Simulation summary

Q: What does TPSS give for intermetallic Ti3NbPdPt (I4/mmm) (remark: doubtful: it includes the strain energy of another functional's geometry)?
A: The mixing energy relative to Ti3NbPd2 and Ti3NbPt2 in the P4/mmm structure is -14.62 meV/atom.